DFT results

a mean-field microkinetic model on RPBE//rev-vdW-DF2 (worse than guessing on published processes) run on thermal ALD of CoSi2 on Si-terminated CoSi2(111) using Co2(CO)8 and then SiH2I2, doses: 10 Pa for 2 s then 100 Pa for 10 s, with 5 s purges (remark: this model missed its lab check; growth from the precursor alone may be false; the model has no sink for the precursor's carbon, so any that stays limits growth; unlimited, CVD-like growth from an endless supply of gas, off the film's composition) finished: net Co gain per ALD cycle at a substrate temperature of 400 °C = 7.8 atoms/nm², net Si gain per ALD cycle at a substrate temperature of 400 °C = 0.018 atoms/nm²